Calculated properties

1. Na2PdCl6 (R-3), 2D sheet, 2L: r2SCAN+D3(BJ) electron affinity 6.17 eV
2. Hf2TiS5Se, neutral Se-on-S antisite defect (site 2 of 5) in a sheet, 27-atom host supercell: HSEsol ionization energy 6.54 eV
3. Cu2CdSiS2Te2 (C2), Se dopant on a Te site, 1 out of 8: r2SCANh theoretical widest gap near the Fermi level 1.558 eV, theoretical gap between filled and empty levels 1.558 eV
4. Sn4GeTe5(11-20) slab (R-3m), 6.6 Å slab: DFT-HSE06 (remark: doubtful: the cells may differ in a second way, such as a distortion that only some of them made, so their differences needn't come from the stated change) theoretical band gap 0.34 eV